formula, space group, functional, formation energy per atom [eV/atom]
Mg3WP4, P-1, r2SCAN+rVV10, -0.55
Pd2SnBi2, P-3m1, r2SCAN+rVV10, -0.23
Ca2CrNbN4, No. 10, r²SCAN, -1.21
V33Cr3B16As6, No. 79, r²SCAN, -0.75